Computed values

a tetragonal Cu2BaP2(100) slab (space group P4/nmm, No. 129) (slab thickness = 4.2 Å) was studied in MACE-MPA-0 (machine-learned potential), where its surface formation energy equals 0.6 J m-2.
an orthorhombic SnAg3(100) slab (slab thickness = 7.2 Å) was studied in GGA-PBEsol, where its surface formation energy equals 0.8 J m-2.
Within r²SCAN, an orthorhombic NbHfN2(010) slab (space group Pbcm, No. 57) (slab thickness = 10.5 Å) is found to have a surface formation energy of 2.2 J m-2.
Within r²SCAN, a tetragonal Ir2TaScCa(100) slab (space group I-4m2, No. 119) (slab thickness = 4.3 Å) is found to have a surface formation energy of 1.5 J m-2.
an orthorhombic Ni3PdB2(110) slab (space group Fmm2, No. 42) (slab thickness = 3.7 Å) was studied in HSE (remark: doubtful: it includes the strain energy of another functional's geometry), where its surface formation energy equals 1.7 J m-2.
Within PET-OMat-S (machine-learned potential), an orthorhombic VZnO3(010) slab (space group Cmcm, No. 63) (slab thickness = 5.1 Å) is found to have a surface formation energy of 0.7 J m-2.
The (101) surface of InGa2Te4 (space group I-42m) (16.3 Å film) was studied in r2SCAN+SOC (remark: doubtful: it includes the strain energy of another functional's geometry), where its surface formation energy equals 0.2 J m-2.
Within PET-MAD-S 1.6 (machine-learned potential), the (110) surface of CsCl-type LuCd (space group Pm-3m) (7.7 Å film) is found to have a surface formation energy of 1.2 J m-2.
a tetragonal AuCuCs2Br6(100) slab (space group I4/mmm, No. 139) (slab thickness = 11.3 Å) was studied in GGA-PBEsol, where its surface formation energy equals 0.1 J m-2.
Within DFT-LDA, a rhombohedral InAu2SbBi2(11-20) slab (space group R3m, No. 160) (slab thickness = 9.4 Å) (remark: doubtful: it includes the strain energy of another functional's geometry) is found to have a surface formation energy of 0.6 J m-2.
a monoclinic AuPd2Pt(11-20) slab (space group C2/m, No. 12) (slab thickness = 4.2 Å) was studied in PET-OMat-S (machine-learned potential), where its surface formation energy equals 1.5 J m-2.
a tetragonal gadolinium copper oxide(100) slab (space group I4/mmm, No. 139) (slab thickness = 7.7 Å) was studied in r²SCAN (remark: doubtful: it includes the strain energy of another functional's geometry), where its surface formation energy equals 1.3 J m-2.